Computed values

the aqueous cleavage of the Si-Cl bond of Si(SiH3)3-Cl (a cluster model of silicon after a halogen's etch) by HO2⁻ (keeping its O-O bond), 3 further explicit waters, etchant at 1 mol/L, associative path by ωB97M-V/SMD//B3LYP-D4 (remark: this method missed its lab check; no saddle was found, so a constrained structure stands in for it; in ωB97M-V/SMD it lies below a neighboring minimum, so is no barrier from that side) → Gibbs energy of the second transition state relative to the separated reactants (Si-Cl breaks, 25 °C) -61.0 kJ/mol
scission of the Si-N bond of SiF₃-NHSiH₃ (a Si3N4 model cluster) by NH₂O⁻ in aqueous solution, 3 further explicit waters, etchant at 1 mol/L, associative path by LC-ωPBE-D3(BJ)/SMD//B3LYP-D4 (remark: this method missed its lab check) → Gibbs energy of the second transition state relative to the separated reactants (Si-O forms, 25 °C) -18.7 kJ/mol
Zr-N bond-breaking reaction in wet etching of an oxidized zirconium nitride surface (modeled as the cluster Zr(OH)₃-NHZr(OH)₃) by aqueous HCl, 3 further explicit waters, etchant at 1 mol/L, its parts already together, a path on which the metal first binds the new group by LC-ωPBE-D3(BJ)/SMD//B3LYP-D4 (remark: this method missed its lab check; includes the metal's uptake of water; the metal may hold too few waters; forms with a further bridge, which can be much lower, were left out) → Gibbs energy of the second transition state relative to the separated reactants (Zr-N breaks, 25 °C) -138.3 kJ/mol
aqueous-phase Zr–O bond scission in the ZrO₂ cluster model Zr(OH)₃-OZr(OH)₃ by HO₂⁻ without O–O cleavage in the anion, 3 further explicit waters, etchant at 1 mol/L, a path on which the metal first binds the new group by PBE0-D3(BJ)/SMD//B3LYP-D4 (remark: this method missed its lab check; in ωB97M-V/SMD it lies below a neighboring minimum, so is no barrier from that side; includes the metal's uptake of water; the metal may hold too few waters; forms with a further bridge, which can be much lower, were left out) → Gibbs energy of the second transition state relative to the separated reactants (H transfer, 25 °C) -96.1 kJ/mol